First-principles data

vacancy-ordered double perovskite Cs2PtBr6 [Fm-3m], (110) surface, 11.7 Å film by PBE → surface formation energy 0.09 J m-2
B20 CoSi [P213], (001) surface, 6.6 Å film by r²SCAN (remark: doubtful: it includes the strain energy of another functional's geometry) → surface formation energy 2.10 J m-2